First-principles data

Task: estimate the DD-r2SCAN result for a B substitutional on Be (BBe) in wurtzite BeO in P6_3mc, #186 (lowest-energy configuration for each charge state) (remark: not checked against measurements).
Answer: E(-3/-1) - E_VBM 9.85 eV, pressure dependence of the (-1/-3) level above EV, d(ET − EV)/dP 45 meV/GPa and rate of change with pressure of EC − ET for the (-1/-3) level 6 meV/GPa

Task: estimate the ωB97X-D3(BJ) result for the gas-phase ligand-exchange reaction RhCl(CO)2 + Al(CH3)3 → Rh(CH3)(CO)2 + Al(CH3)2Cl.
Answer: length of the reacting Rh–Cl bond in the first reactant 2.24 Å, MBO of the reacting Rh–Cl bond in reactant 1 0.84, Hirshfeld partial charge on the Rh atom of the first reactant 0.27 e, bond distance d(Al–C) (reactant 2, reacting bond) 1.96 Å, Mayer bond order of the reacting Al-C bond in the second reactant 1.05 and Hirshfeld partial charge on the Al atom of the second reactant 0.59 e

Task: estimate the RPBE result for a pseudomorphic Pt film on Zr(0001) (remark: the same calculation in r2SCAN+rVV10 missed its lab check on wetting; the slab's magnetism may be an artefact).
Answer: incremental formation energy per atom of layer 1 vs. unstrained bulk metal (negative values indicate wetting) -1.28 eV, incremental formation energy per atom of layer 2 vs. unstrained bulk metal 0.91 eV, incremental formation energy per atom of layer 3 vs. unstrained bulk metal 0.42 eV, excess surface energy of the monolayer-covered substrate over the bare substrate, bulk-metal reference -2.23 J/m^2, binding energy per atom of the first monolayer relative to free atoms (positive = bound) 6.11 eV and energy per atom to bury the first monolayer beneath the top substrate layer 0.14 eV

Q: What does B2GP-PLYP-D3(BJ)//ωB97X-D3(BJ) give for the gas-phase reaction e + GeCl2(NH2) → GeCl(NH2) + Cl⁺ + 2e (remark: not checked against measurements)?
A: The thermodynamic threshold (T = 0 K) is 14.79 eV.

Task: estimate the r2SCAN-D4//ωB97X-D3(BJ) result for SeBr⁻ formation by electron attachment to gas-phase SeBr2 with loss of a neutral bromine atom (remark: not checked against measurements).
Answer: thermodynamic threshold (T = 0 K) -0.29 eV

Q: What does ωB97X-D3(BJ) give for the gas-phase oxidative addition RhCl(PF3)2 + CH3OH → RhH(CH3O)Cl(PF3)2?
A: The ΔS‡ (298 K, 1 bar, singlet path, vs. separated reactants) is -171.4 J/(mol K) and the ZPE(TS) − ΣZPE(isolated reactants) for the singlet path is -6.4 kJ mol⁻¹.

Task: estimate the HSE06 on r2SCAN+rVV10 geometries result for w-GaN:(Zn,O) with Zn substituting 4.17% of cations and O substituting 4.17% of anions (zero pressure, single Ga46Zn2N46O2 SQS realization, uniform (no nucleation or domain walls) switching through the layered hexagonal structure) (remark: not checked against measurements).
Answer: switching barrier Eb 462.9 meV per formula unit

Q: What does HSE06 ΔSCF on r2SCAN geometries give for a Hf substitutional on Al (HfAl) in AlN (charge +1, atom: N with 3 Al at 1.89 to 1.91 Å and 1 Hf at 2.02 Å, 2.0 Å from the defect) (remark: such values missed their lab check)?
A: The ΔBE(N 1s) vs. defect-free bulk is 0.65 eV.

Q: What does HSE06 ΔSCF on r2SCAN+rVV10 geometries give for an In atom (bonded to 6 O) of gaseous tris(acetylacetonato)indium (In(acac)3) (gas phase, single molecule) (remark: its lab check passed, but lacked some of these elements)?
A: The In 3d5/2 chemical shift with respect to In bonded to 3 C in trimethylindium (TMI) vapor is -0.64 eV.

Task: estimate the scalar-relativistic ωB97M-V result for an isolated neutral Ge–Re atom pair (lowest electronic state found, relative to the separated-atom limit) (remark: not checked against measurements; lacks spin-orbit coupling, which matters here).
Answer: interatomic potential energy U(r) at r = 1 Å 180.3 eV, interatomic potential energy U(r) at r = 1.1 Å 113.9 eV, interatomic potential energy U(r) at r = 1.2 Å 72.93 eV, interatomic potential energy U(r) at r = 1.3 Å 47.05 eV, interatomic potential energy U(r) at r = 1.4 Å 29.66 eV and interatomic potential energy U(r) at r = 1.5 Å 17.99 eV

Task: estimate the HISS result for a Si_2O≡Si• defect near the interface of the Al-doped HfO2/SiO2/Si(001) stack (distance from interface 4 0.5 Å, within Si, underside (001) face adjoining SiO2) (remark: one site in one model; the same calculation in HSE06 failed its lab check).
Answer: effective Hubbard correlation energy U of the defect at charge 0 1.10 eV

Task: estimate the RPBE//rev-vdW-DF2 result for the reaction Pt(MeCp)* → Pt* + (MeCp)* on Pt(111) (remark: this method puts whole depositions too far uphill).
Answer: ΔE_rxn (species adsorbed separately) 0.96 eV